Simulation summary

## intermetallic LiIrAl2 (space group #225), r2SCAN-optimized geometry
PBEsol + Boltzmann transport with a constant mean free path results
remark: the same calculation in r2SCAN missed its lab check
single-band carrier concentration at 295 K from the absolute value of the mean R_H: 14.6 ×10²² cm⁻³
μ_H/λ at 295 K (mean free path λ in nm): 0.507 cm² V⁻¹ s⁻¹

## Y5Si3 (space group P63/mcm), r2SCAN structure
r2SCAN + Boltzmann transport with a constant mean free path results
remark: this method missed its lab check
single-band carrier concentration at 295 K from the absolute value of the mean R_H: 0.391 ×10²² cm⁻³
μ_H/λ at 295 K (mean free path λ in nm): 3.84 cm² V⁻¹ s⁻¹

## YRu2Si2 (space group I4/mmm), r2SCAN structure
r2SCAN+SOC + Boltzmann transport with a constant mean free path results
remark: the same calculation in r2SCAN missed its lab check
single-band carrier concentration at 295 K from the absolute value of the mean R_H: 3.61 ×10²² cm⁻³
μ_H/λ at 295 K (mean free path λ in nm): 1.29 cm² V⁻¹ s⁻¹

## MnP-type PdSi (space group Pnma), r2SCAN structure, axes b < a < c
LAK + Boltzmann transport with a constant mean free path results
remark: the same calculation in r2SCAN missed its lab check
single-band carrier concentration at 295 K from the absolute value of the mean R_H: 6.37 ×10²² cm⁻³
μ_H/λ at 295 K (mean free path λ in nm): 0.717 cm² V⁻¹ s⁻¹

## δ-TiN, r2SCAN-optimized geometry
LAK + Boltzmann transport with a constant mean free path results
remark: the same calculation in r2SCAN missed its lab check
single-band carrier concentration at 295 K from the absolute value of the mean R_H: 7.15 ×10²² cm⁻³
μ_H/λ at 295 K (mean free path λ in nm): 1.45 cm² V⁻¹ s⁻¹

## RhGe (space group Pnma), r2SCAN structure, axes b < a < c
r2SCAN+SOC + Boltzmann transport with a constant mean free path results
remark: the same calculation in r2SCAN missed its lab check; so anisotropic that a polycrystal's value can lie far from the mean
single-band carrier concentration at 295 K from the absolute value of the mean R_H: 2.65 ×10²² cm⁻³
μ_H/λ at 295 K (mean free path λ in nm): 1.66 cm² V⁻¹ s⁻¹

## tungsten nickel boride (W3NiB3) (space group #63), r2SCAN-optimized geometry with lattice parameters a < b < c
r2SCAN+SOC + Boltzmann transport with a constant mean free path results
remark: the same calculation in r2SCAN missed its lab check
single-band carrier concentration at 295 K from the absolute value of the mean R_H: 2.46 ×10²² cm⁻³
μ_H/λ at 295 K (mean free path λ in nm): 1.60 cm² V⁻¹ s⁻¹

## AgAuCd2 (space group Fm-3m), r2SCAN structure
LAK + Boltzmann transport with a constant mean free path results
remark: the same calculation in r2SCAN missed its lab check; the lattice has imaginary phonons at 295 K in one or more functionals
single-band carrier concentration at 295 K from the absolute value of the mean R_H: 11.2 ×10²² cm⁻³
μ_H/λ at 295 K (mean free path λ in nm): 0.572 cm² V⁻¹ s⁻¹

## gold lead phosphide (Au2PbP2) (space group #63), r2SCAN-optimized geometry with lattice parameters a < c < b
r2SCAN + Boltzmann transport with a constant mean free path results
remark: this method missed its lab check; the bands' parts of the mean Hall coefficient nearly cancel, so unequal scattering could change even its sign
single-band carrier concentration at 295 K from the absolute value of the mean R_H: 5.70 ×10²² cm⁻³
μ_H/λ at 295 K (mean free path λ in nm): 0.692 cm² V⁻¹ s⁻¹

## β1-Cu3Al (space group #225), r2SCAN-optimized geometry
r2SCAN + Boltzmann transport with a constant mean free path results
remark: this method missed its lab check; the lattice has imaginary phonons at 295 K in one or more functionals
single-band carrier concentration at 295 K from the absolute value of the mean R_H: 12.7 ×10²² cm⁻³
μ_H/λ at 295 K (mean free path λ in nm): 0.687 cm² V⁻¹ s⁻¹

## yttrium platinum phosphide (YPtP) (space group #187), r2SCAN-optimized geometry
HSE06 + Boltzmann transport with a constant mean free path results
remark: the same calculation in r2SCAN missed its lab check
single-band carrier concentration at 295 K from the absolute value of the mean R_H: 1.81 ×10²² cm⁻³
μ_H/λ at 295 K (mean free path λ in nm): 1.87 cm² V⁻¹ s⁻¹

## SrMg (space group Pm-3m), r2SCAN structure
HSE06 + Boltzmann transport with a constant mean free path results
remark: the same calculation in r2SCAN missed its lab check
single-band carrier concentration at 295 K from the absolute value of the mean R_H: 5.94 ×10²² cm⁻³
μ_H/λ at 295 K (mean free path λ in nm): 0.745 cm² V⁻¹ s⁻¹

## B1 LaSb, r2SCAN-optimized geometry
r2SCAN + Boltzmann transport with a constant mean free path results
remark: this method missed its lab check; without dispersion, so weakly bound layers or chains may lie too far apart; its Fermi surface is small, so slight doping could change this greatly; the bands' parts of the mean Hall coefficient nearly cancel, so unequal scattering could change even its sign
single-band carrier concentration at 295 K from the absolute value of the mean R_H: 0.0644 ×10²² cm⁻³
μ_H/λ at 295 K (mean free path λ in nm): 3.17 cm² V⁻¹ s⁻¹

## VIr3 (space group Pm-3m), r2SCAN structure
r2SCAN+SOC + Boltzmann transport with a constant mean free path results
remark: the same calculation in r2SCAN missed its lab check
single-band carrier concentration at 295 K from the absolute value of the mean R_H: 27.1 ×10²² cm⁻³
μ_H/λ at 295 K (mean free path λ in nm): 0.207 cm² V⁻¹ s⁻¹

## Ca2Pt2Cd (space group Immm), r2SCAN structure, axes a < b < c
r2SCAN + Boltzmann transport with a constant mean free path results
remark: this method missed its lab check
single-band carrier concentration at 295 K from the absolute value of the mean R_H: 4.34 ×10²² cm⁻³
μ_H/λ at 295 K (mean free path λ in nm): 0.985 cm² V⁻¹ s⁻¹

## B33 TiNi (space group #63), r2SCAN-optimized geometry with lattice parameters a < c < b
r2SCAN + Boltzmann transport with a constant mean free path results
remark: this method missed its lab check; the bands' parts of the mean Hall coefficient nearly cancel, so unequal scattering could change even its sign
single-band carrier concentration at 295 K from the absolute value of the mean R_H: 3.59 ×10²² cm⁻³
μ_H/λ at 295 K (mean free path λ in nm): 0.844 cm² V⁻¹ s⁻¹

## intermetallic Y2Ni2Sn (space group #71), r2SCAN-optimized geometry with lattice parameters a < b < c
PBEsol + Boltzmann transport with a constant mean free path results
remark: the same calculation in r2SCAN missed its lab check
single-band carrier concentration at 295 K from the absolute value of the mean R_H: 3.31 ×10²² cm⁻³
μ_H/λ at 295 K (mean free path λ in nm): 1.24 cm² V⁻¹ s⁻¹

## Pu2C3-type La2C3, r2SCAN-optimized geometry
PBEsol + Boltzmann transport with a constant mean free path results
remark: the same calculation in r2SCAN missed its lab check
single-band carrier concentration at 295 K from the absolute value of the mean R_H: 1.30 ×10²² cm⁻³
μ_H/λ at 295 K (mean free path λ in nm): 1.11 cm² V⁻¹ s⁻¹

## rock-salt YSe, r2SCAN-optimized geometry
LAK + Boltzmann transport with a constant mean free path results
remark: the same calculation in r2SCAN missed its lab check; the lattice has imaginary phonons at 295 K in one or more functionals
single-band carrier concentration at 295 K from the absolute value of the mean R_H: 2.61 ×10²² cm⁻³
μ_H/λ at 295 K (mean free path λ in nm): 2.24 cm² V⁻¹ s⁻¹

## intermetallic LuRh (space group #221), r2SCAN-optimized geometry
LAK + Boltzmann transport with a constant mean free path results
remark: the same calculation in r2SCAN missed its lab check; the mean Hall coefficient's sign depends on the scattering that is assumed
single-band carrier concentration at 295 K from the absolute value of the mean R_H: 11.0 ×10²² cm⁻³
μ_H/λ at 295 K (mean free path λ in nm): 0.351 cm² V⁻¹ s⁻¹

## Zr5Sn3Si (space group P63/mcm), r2SCAN structure
LAK + Boltzmann transport with a constant mean free path results
remark: the same calculation in r2SCAN missed its lab check; so anisotropic that a polycrystal's value can lie far from the mean
single-band carrier concentration at 295 K from the absolute value of the mean R_H: 4.21 ×10²² cm⁻³
μ_H/λ at 295 K (mean free path λ in nm): 0.631 cm² V⁻¹ s⁻¹

## intermetallic LiMgPdSn (space group #216), r2SCAN-optimized geometry
HSE06 + Boltzmann transport with a constant mean free path results
remark: the same calculation in r2SCAN missed its lab check
single-band carrier concentration at 295 K from the absolute value of the mean R_H: 2.45 ×10²² cm⁻³
μ_H/λ at 295 K (mean free path λ in nm): 2.12 cm² V⁻¹ s⁻¹

## intermetallic Ta3Be2 (space group #127), r2SCAN-optimized geometry
r2SCAN + Boltzmann transport with a constant mean free path results
remark: this method missed its lab check
single-band carrier concentration at 295 K from the absolute value of the mean R_H: 4.18 ×10²² cm⁻³
μ_H/λ at 295 K (mean free path λ in nm): 1.57 cm² V⁻¹ s⁻¹

## intermetallic BaCu2Ga (space group #166), r2SCAN-optimized geometry
r2SCAN + Boltzmann transport with a constant mean free path results
remark: this method missed its lab check; so anisotropic that a polycrystal's value can lie far from the mean
single-band carrier concentration at 295 K from the absolute value of the mean R_H: 3.91 ×10²² cm⁻³
μ_H/λ at 295 K (mean free path λ in nm): 1.11 cm² V⁻¹ s⁻¹